monoclinic TlV2Br6 in No. 12 was studied in r²SCAN+U+rVV10, where its V–Br nearest-neighbor distance equals 2.58 Å and its Tl–Br nearest-neighbor distance equals 3.21 Å.